DFT results

Formula & Space group & Theory & Result \\
\hline
Cu$_3$Ni$_3$Se$_8$ & R$\bar{3}$m, No. 166 & r²SCAN + spin-orbit coupling & Ni orbital magnetic moment (spin quantization axis along c) 0.030 μB; orbital magnetic moment of nickel with spins along the a axis 0.031 μB \\
Ni$_6$Zn$_5$In & Immm, No. 71 & r2SCAN & wavelength of the reflectance dip 400 nm; reflectance at the local minimum of the reflection spectrum 30 % \\
Pt$_2$SnSb$_3$ & Pm, No. 6 & r2SCAN & shortest Pt–Sb distance 2.65 Å; shortest Pt–Sn distance 2.68 Å \\
NpHCl$_5$ & C2/c, No. 15 & HSE06 & theoretical VBM–CBM gap 3.10 eV \\
Mn$_2$InO$_5$ & Pbam, No. 55 & r²SCAN+U & electron density-of-states effective mass 4.8 mₑ; CB effective density of states at 300 K 2.6e+20 per cm³; energy distance to the next-lowest conduction band with the same spin orientation 0.20 eV; effective mass (holes) 2.7 mₑ; effective hole mass for density of states calculations 3.6 mₑ; effective density of states in the valence band at 300 K 1.7e+20 per cm³ \\
KTl$_2$Np$_3$S$_8$ & R3m, No. 160 & r²SCAN+rVV10 & Np spin moment magnitude (with SOC) 2.66 μB; total spin moment (SOC included) 7.63 μB per formula unit \\
C3H9AlCl2OSi & No. 14 & r²SCAN+rVV10 & conduction-band effective mass 0.56 mₑ \\
La2AgAuSn2 & P3m1 & r2SCAN & 5d orbital population per Au atom (occupied states) 9.6; occupied Au 5d band centre relative to E$_F$ -5.16 eV; 5s orbital population per Sn atom (occupied states) 1.4; occupied Sn 5s band centre relative to E$_F$ -7.78 eV; 5p orbital population per Sn atom (occupied states) 3.1; occupied Sn 5p band centre relative to E$_F$ -2.41 eV \\